Calculated properties

Ga<sub>2</sub>O<sub>3</sub> (amorphous), O atom (of a hydroxyl; neighbours Ga at 1.93 Å (which has 5 O), Ga at 1.96 Å (5 O); H at 0.981 Å; 0.98 Å from the defect) at interstitial H (charge -1; as a hydroxyl; nearest metals Ga at 2.4 Å, Ga at 2.5 Å, Ga at 2.5 Å, Ga at 2.6 Å and Ga at 2.7 Å)
functional: HSE06 on r²SCAN geometries
remark: such values missed their lab check; a learned potential made the glass; metals trap two of the electrons, and in HSE06 such forms are almost never as stable as charge +1; includes a lasting rearrangement of the glass
¹⁷O quadrupolar coupling constant C_Q: 4.66 MHz
EFG asymmetry parameter η: 0.58

amorphous oxide of In and Zn in the atomic ratio 1:3, O atom (bonded to 1 In and 3 Zn; 2.78 Å from the defect) at an O vacancy (charge +2; the missing O was bonded to 1 In and 3 Zn; nearest metals Zn at 2.1 Å, In at 2.2 Å, Zn at 2.3 Å, Zn at 2.4 Å and In at 3.4 Å)
functional: r²SCAN
remark: such values missed their lab check; a learned potential made the glass; includes a lasting rearrangement of the glass
¹⁷O quadrupolar coupling constant C_Q: -2.16 MHz
EFG asymmetry parameter η: 0.75

amorphous InGaZnO_x (In/Ga/Zn molar ratio 2/1/2), O atom (bonded to 1 In and 3 Zn; 3.73 Å from the defect) at interstitial H (charge +1; as a hydroxyl; nearest metals Ga at 2.3 Å, Ga at 2.3 Å, Zn at 2.7 Å, In at 2.8 Å and Zn at 3.0 Å)
functional: HSE06 on r²SCAN geometries
remark: such values missed their lab check; a learned potential made the glass
¹⁷O quadrupolar coupling constant C_Q: -3.71 MHz

amorphous InGaZnO_x (In/Ga/Zn molar ratio 3/1/2), O atom (bonded to 2 In, 1 Ga and 1 Zn at 1.81 to 2.48 Å), quenched sample no. 2, free of defects
functional: r²SCAN
remark: such values missed their lab check; a learned potential made the glass
¹⁷O quadrupolar coupling constant C_Q: -2.98 MHz
EFG asymmetry parameter η: 0.78

amorphous InGaZnO_x (In/Ga/Zn molar ratio 3/1/1), O atom (bonded to 4 Zn at 1.96 to 2.05 Å), quenched sample no. 4, free of defects
functional: HSE06 on r²SCAN geometries
remark: such values missed their lab check; a learned potential made the glass
¹⁷O quadrupolar coupling constant C_Q: -0.84 MHz

InGaZnO<sub>4</sub> (amorphous), O atom (bonded to 2 In and 1 Ga; 3.59 Å from the defect) at an O vacancy holding one H (charge +1; as H on metal; the missing O was bonded to 2 Ga and 2 Zn; nearest metals Zn at 1.7 Å, Ga at 1.7 Å, Ga at 2.3 Å, Zn at 2.6 Å and Zn at 3.6 Å)
functional: HSE06 on r²SCAN geometries
remark: such values missed their lab check; a learned potential made the glass
¹⁷O quadrupolar coupling constant C_Q: 3.52 MHz

amorphous InGaZnO_x (In/Ga/Zn molar ratio 5/1/3), O atom (bonded to 3 In and 1 Zn at 1.95 to 2.24 Å), quenched sample no. 3, free of defects
functional: r²SCAN with semicore states
remark: such values missed their lab check; a learned potential made the glass
¹⁷O quadrupolar coupling constant C_Q: 3.65 MHz

amorphous InGaZnO_x (In/Ga/Zn molar ratio 1/1/4), O atom (bonded to 4 Zn; 3.55 Å from the defect) at an O vacancy (charge +2; the missing O was bonded to 2 Ga and 1 Zn; nearest metals Zn at 2.6 Å, Ga at 3.0 Å, Zn at 3.1 Å, Ga at 3.1 Å and In at 3.1 Å)
functional: LAK on r²SCAN geometries
remark: such values missed their lab check; a learned potential made the glass; includes a lasting rearrangement of the glass
¹⁷O quadrupolar coupling constant C_Q: -2.09 MHz

amorphous oxide of In and Ga in the atomic ratio 1:1, O atom (bonded to 4 In; 3.27 Å from the defect) at interstitial H (charge -1; as a hydroxyl; nearest metals Ga at 2.5 Å, In at 2.6 Å, In at 2.8 Å, In at 2.9 Å and In at 3.0 Å)
functional: LAK on r²SCAN geometries
remark: such values missed their lab check; a learned potential made the glass; metals trap two of the electrons, and in HSE06 such forms are almost never as stable as charge +1; includes a lasting rearrangement of the glass
¹⁷O quadrupolar coupling constant C_Q: 2.18 MHz

amorphous In-Ga-Zn oxide (In:Ga:Zn = 1:3:2), O atom (bonded to 2 In and 1 Ga; 2.77 Å from the defect) at an O vacancy holding one H (charge +1; as H on metal; the missing O was bonded to 2 In, 1 Ga and 1 Zn; nearest metals Ga at 1.7 Å, In at 2.1 Å, In at 2.6 Å, Zn at 2.6 Å and Ga at 3.7 Å)
functional: LAK on r²SCAN geometries
remark: such values missed their lab check; a learned potential made the glass
¹⁷O quadrupolar coupling constant C_Q: 3.32 MHz

amorphous InGaZnO_x (In/Ga/Zn molar ratio 4/2/3), O atom (bonded to 3 In and 1 Zn at 2.08 to 2.21 Å), quenched sample no. 4, free of defects
functional: r²SCAN with semicore states
remark: such values missed their lab check; a learned potential made the glass
¹⁷O quadrupolar coupling constant C_Q: 1.99 MHz

amorphous InGaZnO_x (In/Ga/Zn molar ratio 2/1/1), O atom (bonded to 3 In; 3.23 Å from the defect) at an O vacancy (charge 0; the missing O was bonded to 4 In; nearest metals In at 1.7 Å, In at 1.9 Å, In at 2.4 Å, In at 2.7 Å and In at 3.6 Å)
functional: r²SCAN
remark: such values missed their lab check; a learned potential made the glass
¹⁷O quadrupolar coupling constant C_Q: 4.31 MHz
EFG asymmetry parameter η: 0.21

amorphous InGaZnO_x (In/Ga/Zn molar ratio 1/1/2), O atom (bonded to 3 In and 1 Zn at 1.91 to 2.25 Å), quenched sample no. 5, free of defects
functional: r²SCAN
remark: such values missed their lab check; a learned potential made the glass
¹⁷O quadrupolar coupling constant C_Q: -0.81 MHz
EFG asymmetry parameter η: 0.54

In<sub>2</sub>O<sub>3</sub> (amorphous), O atom (bonded to 3 In; 2.81 Å from the defect) at interstitial H (charge -1; as H on metal; nearest metals In at 1.9 Å, In at 2.0 Å, In at 2.8 Å, In at 2.8 Å and In at 3.3 Å)
functional: HSE06 on r²SCAN geometries
remark: such values missed their lab check; a learned potential made the glass; usually not the lowest form at this charge
¹⁷O quadrupolar coupling constant C_Q: 3.70 MHz

amorphous In-Ga-Zn oxide (In:Ga:Zn = 1:2:1), O atom (bonded to 1 In, 1 Ga and 2 Zn at 1.82 to 2.37 Å), defect-free, quenched sample 3
functional: r²SCAN with semicore states
remark: such values missed their lab check; a learned potential made the glass
¹⁷O quadrupolar coupling constant C_Q: 3.62 MHz

amorphous oxide of In and Ga in the atomic ratio 3:1, O atom (bonded to 3 In and 1 Ga at 1.87 to 2.45 Å), quenched sample no. 2, free of defects
functional: r²SCAN
remark: such values missed their lab check; a learned potential made the glass
¹⁷O quadrupolar coupling constant C_Q: 2.54 MHz
EFG asymmetry parameter η: 0.74